First-principles data

a free-standing (111) film of 6 cation layers cut from cubic (fluorite, Fm-3m) CeO2, 1×2 cell, bare, doped with 1 Hf for Ce per 102 Å² cell, dopants in the middle layers; PBEsol on r2SCAN+rVV10 geometries (remark: not checked against measurements); solution energy (taking up monoclinic HfO2 and giving off fluorite CeO2): 0.746 eV per Hf; absolute difference in vacuum-level step between the doped and undoped films: 0.00 eV